Calculated properties

otherwise bare GaAs(110), reaction AsH3(g) + CH3* → AsH2* + CH4(g) (exchange with a surface group; the molecule's H atom bonds to the surface group's C atom, and the rest of the molecule stays on the surface) at a surface Ga atom, a neighbouring As bears H, 1.35 nm² cell | rev-vdW-DF2//r2SCAN+rVV10 (remark: not checked against measurements) | energy barrier measured from the adsorbed state 1.00 eV | apparent activation energy (TS relative to the separated reactants) 0.47 eV | energy barrier of the reverse surface reaction, from adsorbed products 1.54 eV
α-quartz SiO2(10-10) with 7.6 vicinal silanols per nm², etch step (*O)3Si(OH) + H2O(g) + H2O(g) → (*O)2Si(OH)2 + *OH + H2O(g) (H2O breaking the Si-O back bond, with a second H2O as the proton's relay), 1.31 nm² cell | HSE06-D3(BJ)//r2SCAN+rVV10 (remark: r2SCAN+rVV10 missed its lab check on barriers; a lower path may exist) | activation energy Ea with respect to the adsorbed reactant state 2.51 eV | E(TS) − E(separated reactants) 1.26 eV | backward activation energy Ea,b (adsorbed products as reference) 0.14 eV
Si(001)-(2×1):H, reaction Si(SiH3)4(g) + H* → Si(SiH3)3* + SiH4(g) (exchange with a surface group; the two bonds swap partners) at a surface Si atom, 2.36 nm² cell | HSE06-D3(BJ)//r2SCAN+rVV10 with a CCSD(T) cluster correction (remark: not checked against measurements) | reaction barrier with respect to the adsorbed initial state 2.90 eV | ΔE‡ relative to separated reactants 2.19 eV | reverse energy barrier from the product state before desorption 3.03 eV | overall energy barrier including desorption (largest rise from any state to a subsequent one) 2.90 eV
otherwise bare GaSb(110), reaction AsH2* → AsH* + H* (decomposition of an adsorbed fragment; the group's H moves to a surface Sb atom that is three or more bonds from its site, and its As atom bonds to a surface Ga atom that is two bonds from its site) at two bonded surface atoms (Ga-AsH2 and Sb-H), 1.58 nm² cell | RPBE//r2SCAN+rVV10 (remark: r2SCAN+rVV10 missed its lab check on barriers; the surface rearranged as it relaxed) | activation energy 1.54 eV | reverse barrier 0.23 eV
OH-covered a-InGaZnO₄ with 6.9 OH sites per nm², reaction O-H* + InCl3 → O-InCl2* + HCl (first ligand exchange), 1.16 nm² cell | r2SCAN+rVV10 (remark: this method missed its lab check on barriers; a lower path may exist; a more strongly bound state lies off this path; one patch of a glass that a learned potential made; the gas binds more strongly elsewhere, from where a barrier would be higher) | reaction barrier with respect to the adsorbed initial state 1.44 eV | overall energy barrier including desorption (largest rise from any state to a subsequent one) 1.82 eV
β-Si₃N₄(0001) surface with 6.0 NH₂/nm² and 6.0 NH/nm², reaction N-H* + SiH2Me2 → N-SiHMe2* + H2 (first ligand exchange), 1.50 nm² cell | HSE06-D3(BJ)//r2SCAN+rVV10 with a CCSD(T) cluster correction (remark: r2SCAN+rVV10 missed its lab check on barriers) | reaction barrier with respect to the adsorbed initial state 1.66 eV | ΔE‡ relative to separated reactants 1.27 eV | reverse energy barrier from the product state before desorption 2.15 eV | overall energy barrier including desorption (largest rise from any state to a subsequent one) 1.66 eV
hydroxylated monoclinic-phase HfO₂(-111) slab with 2.3 on-top OH, 2.3 bridging OH and 2.3 H₂O per nm², reaction O-H* + SiH2(NEt2)2 → O-SiH2(NEt2)* + HNEt2 (first ligand exchange), 1.31 nm² cell | ωB97M-V//r2SCAN+rVV10 (remark: r2SCAN+rVV10 missed its lab check on barriers; a lower path may exist; other bonds change too) | energy barrier measured from the adsorbed state 1.24 eV | apparent activation energy (TS relative to the separated reactants) 0.10 eV | reverse reaction barrier measured from an intermediate 1.54 eV | overall energy barrier including desorption (largest rise from any state to a later one) 1.24 eV
Ge(100)-(2×1), with one OH and one H on each dimer, and every OH on the same side of the row, reaction O-H* + Ta(NMe2)5 → O-Ta(NMe2)4* + HNMe2 (first ligand exchange), 1.28 nm² cell | HSE06-D3(BJ)//r2SCAN+rVV10 (remark: r2SCAN+rVV10 missed its lab check on barriers) | energy barrier measured from the adsorbed state 0.10 eV | apparent activation energy (TS relative to the separated reactants) -0.92 eV | energy barrier of the reverse surface reaction, from adsorbed products 1.38 eV | overall energy barrier including desorption (largest rise from any state to a later one) 0.87 eV
(100)-oriented Si₀.₅Ge₀.₅ with every surface dimer passivated as Si–OH and Ge–H, on alternate sides of the dimer row, etch step (*GeH)(*Si)2Si(OH) + H2O(g) + H2O(g) → (*Si)2Si(OH)2 + *GeH2 + H2O(g) (H2O breaking the Si-Ge dimer bond, with a second H2O as the proton's relay), at the Si that starts bonded to O at 1.66, Si at 2.35, Si at 2.36 and Ge at 2.47 Å, whose 2.47 Å bond breaks, 1.22 nm² cell | HSE06-D3(BJ)//r2SCAN+rVV10 (remark: r2SCAN+rVV10 missed its lab check on barriers; one random arrangement of the alloy) | activation energy Ea with respect to the adsorbed reactant state 1.21 eV | E(TS) − E(separated reactants) -0.05 eV | backward activation energy Ea,b (adsorbed products as reference) 1.21 eV
hydroxylated bixbyite In₂O₃(111) with 3.4×10¹⁴ cm⁻² bridging OH groups, reaction O-Sn(OMe)3* + H2O → O-Sn(OH)(OMe)2* + MeOH (co-reactant's ligand exchange; following O-H* + Sn(OMe)4 → O-Sn(OMe)3* + MeOH; the grafted Sn is bonded to two O of the surface), 1.78 nm² cell | RPBE//r2SCAN+rVV10 (remark: r2SCAN+rVV10 missed its lab check on barriers; the barrier may be largely the molecule's release from another site) | energy barrier measured from the adsorbed state 0.75 eV | apparent activation energy (TS relative to the separated reactants) 0.10 eV | energy barrier of the reverse surface reaction, from adsorbed products 0.08 eV | overall energy barrier including desorption (largest rise from any state to a later one) 0.75 eV
bare Au(111) surface, reaction AlMe3 → AlMe2* + Me* (dissociative adsorption), 1.16 nm² cell | r2SCAN+rVV10 (remark: this method missed its lab check on barriers) | energy barrier measured from the adsorbed state 0.13 eV | apparent activation energy (TS relative to the separated reactants) -0.90 eV | reverse barrier 0.16 eV | overall energy barrier (largest rise from any state to a later one) 0.13 eV
hydroxylated rutile SnO₂(110) at terminal and bridging OH coverages of 4.7 and 4.7 per nm², reaction O-InCl2* + H2O → O-InCl(OH)* + HCl (co-reactant's ligand exchange; following O-H* + InCl3 → O-InCl2* + HCl; the grafted In is bonded to one O and one OH of the surface), 1.29 nm² cell | rev-vdW-DF2//r2SCAN+rVV10 (remark: r2SCAN+rVV10 missed its lab check on barriers; sensitive to the slab's thickness) | energy barrier measured from the adsorbed state 1.06 eV | apparent activation energy (TS relative to the separated reactants) 0.22 eV | energy barrier of the reverse surface reaction, from adsorbed products 0.04 eV
bare Pt(111) surface, reaction F* + H* → HF (ligand's removal by adsorbed hydrogen; following HF → F* + H*), 1.07 nm² cell | r2SCAN+rVV10 (remark: not checked against measurements; its electronic state is in doubt) | activation energy 0.36 eV | energy barrier of the reverse surface reaction, from adsorbed products 0.74 eV